With HSEsol, we obtain for the (100) surface of LiMgBN2 (space group I-4m2) (11.3 Å film) an electron affinity χ of 1.95 eV.

Calculations on a sheet of PtOF2 (space group Pca21) (2 layers) with HSE06+D3 yield an electron affinity χ of 8.07 eV.

With PBEsol, we obtain for a thin (100)-oriented layer of F$_2$HTl (around 9 Å in thickness, indices relative to the ordered structure's axes, outermost F exchanged for Cl) an electron affinity χ of 4.60 eV.

With HISS, we obtain for the (100) surface of TlSe-type InGaTe2 (space group I4/mcm) (4.1 Å film) an electron affinity χ of 4.58 eV.

Calculations on a Bi-for-S substitution (Bi$_{S}$) in a sheet of SSeSn (1 of 12 replaced) with HSE06 (remark: doubtful) yield an electron affinity χ of 5.39 eV.

Calculations on BeCdO$_2$(110) surface (space group No. 122) (4.9 Å thick film) with PBEsol yield an electron affinity χ of 3.95 eV.

Calculations on BiLaO$_2$Se(110) surface (space group No. 11) (10.3 Å thick film) with r2SCAN yield an electron affinity χ of 2.88 eV.

With r2SCAN, we obtain for the (11-20) surface of In3Al2P4Sb (space group R3m) (8.3 Å film) an electron affinity χ of 3.94 eV.

Calculations on PbTe(11$\bar{2}$0) surface (space group No. 194) (13.5 Å thick film) with r2SCAN yield an electron affinity χ of 3.78 eV. In experiments on PbTe (cubic, Fm-3m), the electron affinity is 4.6 eV (298 K).

Calculations on the (110) surface of Ag2BiSbSe4 (space group Imma) (14.3 Å film) with PBEsol yield an electron affinity χ of 4.25 eV.

Calculations on the (001) surface of SnF3 (space group Fm-3m) (13.0 Å film) with HSE06 yield an electron affinity χ of 4.36 eV.

Calculations on the (100) surface of RuAsSe (space group P21) (11.2 Å film) with mTASK yield an electron affinity χ of 4.50 eV.

With HSE06, we obtain for CuS$_2$Sr(001) surface (space group No. 63) (9.0 Å thick film) an electron affinity χ of 3.92 eV.

With r²SCAN+D4, we obtain for ClHOSr(11$\bar{2}$0) surface (space group No. 186) (10.3 Å thick film) an electron affinity χ of 1.19 eV.

Calculations on Cd$_2$Se$_3$Zn(11$\bar{2}$0) surface (space group No. 156) (8.4 Å thick film) with r2SCAN yield an electron affinity χ of 4.07 eV.

Calculations on an isolated sheet of Br$_2$ISc (space group No. 12) (thickness of 2 layers) with HSE06+D3 yield an electron affinity χ of 3.68 eV.

With r2SCAN, we obtain for a thin (010)-oriented layer of AsMgPSi (~8 Å thick ({110} of the parent tetragonal lattice), outermost As replaced by Bi) an electron affinity χ of 4.02 eV.

With r2SCAN, we obtain for Al$_4$AsGaP$_4$(010) surface (space group No. 44) (9.7 Å thick film) an electron affinity χ of 4.40 eV.

Calculations on Cs$_2$HgK$_2$Sb$_2$(11$\bar{2}$0) surface (space group No. 166) (15.2 Å thick film) with TM yield an electron affinity χ of 2.28 eV.

With PBEsol, we obtain for the (110) surface of BaTiO3 (space group C2/c) (15.1 Å film) an electron affinity χ of 2.03 eV. As measured, BaTiO3 (P4mm) has an electron affinity of 3.82 eV.

Calculations on an isolated sheet of InSe$_3$Sn with HSE06 yield an electron affinity χ of 4.62 eV.

Calculations on AgBr$_4$Cs$_5$(110) surface (space group No. 139) (7.2 Å thick film) with HSE06 yield an electron affinity χ of 1.18 eV.

With r²SCAN+rVV10, we obtain for La$_2$MgNbO$_6$(11$\bar{2}$0) surface (space group No. 148) (11.4 Å thick film) an electron affinity χ of 2.93 eV.

Calculations on the (001) surface of Cr2TeO6 (space group P42/mnm) (9.1 Å film) with HSE06 yield an electron affinity χ of 5.24 eV.